the reaction Ir(MeCp)(cod)* → Ir(cyclo[CCH2CH2CHCHCH2CH2CH])(MeCp)* + H* on Ir(111) precovered with 3.7 NH per nm², 1.61 nm² cell, cod: 1,5-cyclooctadiene; optB88-vdW//rev-vdW-DF2 (remark: the same calculation in rev-vdW-DF2 missed its lab check on clean surfaces' barriers; the layer has a lower arrangement that the search missed; the search may have missed a lower arrangement of the layer; any barrier to entering the layer is left out); Ea,app (from the gas-phase reactant): -0.12 eV
reaction Ru(chd)(CO)3* → Ru(CO)3* + chd* on Ru(10-15) precovered with 11.8 H per nm², 1.69 nm² cell, chd: 1,3-cyclohexadiene; r2SCAN+rVV10//rev-vdW-DF2 (remark: the same calculation in rev-vdW-DF2 missed its lab check on clean surfaces' barriers; DFT didn't follow the whole path); Ea,app (from the gas-phase reactant): -1.64 eV
reaction Rh(acac)(cod)* → Rh(acac)* + cod* on Rh(211) precovered with 11.2 B per nm², 1.78 nm² cell, acac: acetylacetonate, cod: 1,5-cyclooctadiene; rev-vdW-DF2 (remark: this method missed its lab check on clean surfaces' barriers; the barrier may be far too high, as the path may not begin at the reactant's lowest pose; DFT didn't follow the whole path); Ea,app (from the gas-phase reactant): -2.32 eV
reaction Mo(CH2CHCH2)Cp(CO)2* → Mo(CH2CHCH)Cp(CO)2* + H* on Mo(110) precovered with 9.1 CO per nm², lateral cell area: 1.75 nm²; r2SCAN+rVV10//rev-vdW-DF2 (remark: the same calculation in rev-vdW-DF2 missed its lab check on clean surfaces' barriers; any barrier to entering the layer is left out); Ea,app (from the gas-phase reactant): -2.86 eV